Simulation summary

We ran HSE06 on O-vacancy defect near the interface of an amorphous HfO2 film on amorphous In2O3 (a-HfO2 side of interface 1, d = 2.0 Å) (remark: one site in one model; one charge is only metastable; a lower structure may be missing; this method missed its lab check) and found that its thermodynamic charge-state transition energy (+2/0) measured from the valence band top of amorphous In2O3 is 3.18 eV.